Mn2PdS4 (C2/m) by DFT-r2SCAN => volume 17.2 Å³ per atom
C5H6O4Zn (P2/c) by r2SCAN+rVV10 => field gradient Vzz (Zn) 3.57 ×10²¹ V/m², field gradient's asymmetry (Zn) 0.25, quadrupole coupling size (Zn) 10.5 MHz, highest NQR line (Zn) 3.12 MHz
Ti5VIr2 (P-4m2) by DFT-r2SCAN => electrons per atom (filled shells, Ti 3d) 2.9, band centre from the Fermi level (filled shells, Ti 3d) -1.55 eV, electrons per atom (filled shells, V 3d) 3.9, band centre from the Fermi level (filled shells, V 3d) -1.45 eV, electrons per atom (filled shells, Ir 5d) 7.9, band centre from the Fermi level (filled shells, Ir 5d) -3.26 eV
ZnInF3 (Cmcm) by r2SCAN+rVV10 => electrons per atom (filled shells, F 2p) 5.7, band centre from the valence band top (filled shells, F 2p) -5.83 eV
Sr3Y2O6 (I4/mmm) by r2SCAN shifted to the HSE06 gap => refractive index at long wavelengths 1.86, electronic permittivity 3.46, refractive index at 589 nm 1.90, birefringence at long wavelengths 0.055, birefringence at 589 nm 0.061, Abbe number 36
Pb(BF4)Br (C2/m) by r2SCAN+rVV10 => electron mass (along b) 0.71 m_e, electron mass (at 20° from c) 1.2 m_e, electron mass (along [101]) 1.4 m_e
LaCu5Ga2 (Immm) by DFT-r2SCAN => absorption of a small sphere in water (400 to 700 nm) 25 μm²/μm³, absorption of a small sphere in water (700 to 1350 nm) 3.1 μm²/μm³
YMn6Co6 (Immm) by DFT-r2SCAN => site moments (Y) -0.18 μB
Rb2LiNp2S6 (C2/m) by r2SCAN+rVV10 => distance to the next valence band of its spin 0.24 eV
Sr4CoRe2O12 (R-3m) by DFT-HSE06 => calculated least direct gap 2.15 eV, calculated band gap with spin-orbit coupling 2.05 eV
ordered W0.25Mo0.75Fe2 (P3m1) by DFT-r2SCAN => volume 13.0 Å³ per atom
Pd9Zn2Bi (P4/mmm) by DFT-r2SCAN => bulk modulus 159 GPa
Sr3Mn2TaO9 (P-3m1) by r2SCAN+U => quadrupole coupling size (Ta) 834 MHz, highest NQR line (Ta) 178 MHz
Cs3Sc2CrTe6 (C2/m) by r2SCAN+rVV10 => electron density of states mass 1.3 m_e, effective density of conduction states at 300 K 3.7e+19 per cm³, distance to the next conduction band of its spin 0.10 eV, distance to the conduction bottom of the other spin 0.29 eV, hole mass 0.48 m_e, hole density of states mass 0.61 m_e
Co2PtS4 (Fd-3m) by DFT-r2SCAN => shear modulus 34.0 GPa, Young's modulus 94.4 GPa, Poisson ratio 0.39, density 6.82 g/cm³, hydrostatic bulk modulus 143 GPa, universal anisotropy index 0.77
Mg7Mn5O12 (P3m1) by r2SCAN+U => electron density of states mass 0.55 m_e, effective density of conduction states at 300 K 1e+19 per cm³, distance to the next conduction band of its spin 0.36 eV, hole mass 7.2 m_e, hole density of states mass 7.9 m_e, effective density of valence states at 300 K 5.5e+20 per cm³